compound	symmetry	method	result
Sc3ZrAl2	P4/mmm, no. 123	DFT-r2SCAN	interband contribution to ε2 at 3 eV 14; interband contribution to ε2 at 5 eV 5.5
YRhGa2	Cmcm	DFT-r2SCAN	interband contribution to ε2 at 3 eV 11; interband contribution to ε2 at 5 eV 9.5
Sc2RhGa2	C2/m, no. 12	DFT-r2SCAN	interband contribution to ε2 at 0.5 eV 52; interband contribution to ε2 at 0.75 eV 36; interband contribution to ε2 at 1 eV 36; interband contribution to ε2 at 1.25 eV 29; interband contribution to ε2 at 1.5 eV 23; interband contribution to ε2 at 2 eV 17
ZnPtRh2O6	Cmmm, no. 65	DFT-r2SCAN	interband contribution to ε2 at 0.5 eV 25; interband contribution to ε2 at 0.75 eV 18; interband contribution to ε2 at 1 eV 9.1; interband contribution to ε2 at 1.25 eV 4.9; interband contribution to ε2 at 1.5 eV 3.4; interband contribution to ε2 at 2 eV 2.2
La2Cu2SnGe	P-6m2, no. 187	DFT-r2SCAN	interband contribution to ε2 at 3 eV 12; interband contribution to ε2 at 5 eV 9.1
CuAu2GeSe4	I-4, no. 82	DFT-r2SCAN	interband contribution to ε2 at 3 eV 8.3; interband contribution to ε2 at 5 eV 7.6
La2Pt15Au2	R-3m, no. 166	DFT-r2SCAN	interband contribution to ε2 at 3 eV 16; interband contribution to ε2 at 5 eV 6.7
RuIr3O8	Immm	DFT-r2SCAN	interband contribution to ε2 at 3 eV 2.9; interband contribution to ε2 at 5 eV 5.4
Ru	Fmm2, no. 42	DFT-r2SCAN	interband contribution to ε2 at 0.5 eV 68; interband contribution to ε2 at 0.75 eV 55; interband contribution to ε2 at 1 eV 64; interband contribution to ε2 at 1.25 eV 67; interband contribution to ε2 at 1.5 eV 62; interband contribution to ε2 at 2 eV 62
MgPdCuGe	F-43m, no. 216	DFT-r2SCAN	interband contribution to ε2 at 3 eV 15; interband contribution to ε2 at 5 eV 7.3
Ca2In8Ga	P4/mmm, no. 123	DFT-r2SCAN	interband contribution to ε2 at 3 eV 7.5; interband contribution to ε2 at 5 eV 3.0
V2Mo8Al	C2/m, no. 12	DFT-r2SCAN	interband contribution to ε2 at 3 eV 26; interband contribution to ε2 at 5 eV 16
Sr2Pt3Ga4Al	P-4m2, no. 115	DFT-r2SCAN	interband contribution to ε2 at 0.5 eV 59; interband contribution to ε2 at 0.75 eV 43; interband contribution to ε2 at 1 eV 30; interband contribution to ε2 at 1.25 eV 27; interband contribution to ε2 at 1.5 eV 19; interband contribution to ε2 at 2 eV 14
Ca3Pd2Sn7	Cmmm, no. 65	DFT-r2SCAN	interband contribution to ε2 at 0.5 eV 74; interband contribution to ε2 at 0.75 eV 42; interband contribution to ε2 at 1 eV 29; interband contribution to ε2 at 1.25 eV 28; interband contribution to ε2 at 1.5 eV 23; interband contribution to ε2 at 2 eV 15
TaNi2Cu	Pmmn, no. 59	DFT-r2SCAN	interband contribution to ε2 at 3 eV 21; interband contribution to ε2 at 5 eV 11
YNiGe3	I4mm	DFT-r2SCAN	interband contribution to ε2 at 3 eV 17; interband contribution to ε2 at 5 eV 10
Mn3Al5	I4/mmm, no. 139	DFT-r2SCAN	interband contribution to ε2 at 0.5 eV 45; interband contribution to ε2 at 0.75 eV 41; interband contribution to ε2 at 1 eV 40; interband contribution to ε2 at 1.25 eV 37; interband contribution to ε2 at 1.5 eV 28; interband contribution to ε2 at 2 eV 28
Y2AlSe	Cmcm, no. 63	DFT-r2SCAN	interband contribution to ε2 at 3 eV 6.2; interband contribution to ε2 at 5 eV 7.7
ordered Hf0.5Zr2.5In2	P4/mmm, no. 123	DFT-r2SCAN	interband contribution to ε2 at 3 eV 16; interband contribution to ε2 at 5 eV 11
ScRuCu2	P4/mmm, no. 123	DFT-r2SCAN	interband contribution to ε2 at 0.5 eV 13; interband contribution to ε2 at 0.75 eV 24; interband contribution to ε2 at 1 eV 29; interband contribution to ε2 at 1.25 eV 39; interband contribution to ε2 at 1.5 eV 39; interband contribution to ε2 at 2 eV 32
BaSr2In6	P6/mmm, no. 191	DFT-r2SCAN	interband contribution to ε2 at 0.5 eV 18; interband contribution to ε2 at 0.75 eV 20; interband contribution to ε2 at 1 eV 11; interband contribution to ε2 at 1.25 eV 10; interband contribution to ε2 at 1.5 eV 24; interband contribution to ε2 at 2 eV 13
Ti5Ru4Cu	P4/mmm, no. 123	DFT-r2SCAN	interband contribution to ε2 at 0.5 eV 52; interband contribution to ε2 at 0.75 eV 23; interband contribution to ε2 at 1 eV 20; interband contribution to ε2 at 1.25 eV 22; interband contribution to ε2 at 1.5 eV 22; interband contribution to ε2 at 2 eV 32
Sc4Ni3Ga	R-3m	DFT-r2SCAN	interband contribution to ε2 at 0.5 eV 103; interband contribution to ε2 at 0.75 eV 28; interband contribution to ε2 at 1 eV 14; interband contribution to ε2 at 1.25 eV 8.4; interband contribution to ε2 at 1.5 eV 5.7; interband contribution to ε2 at 2 eV 9.2
Ba2Ag2Zn	C2/m	DFT-r2SCAN	interband contribution to ε2 at 0.5 eV 74; interband contribution to ε2 at 0.75 eV 51; interband contribution to ε2 at 1 eV 35; interband contribution to ε2 at 1.25 eV 22; interband contribution to ε2 at 1.5 eV 19; interband contribution to ε2 at 2 eV 10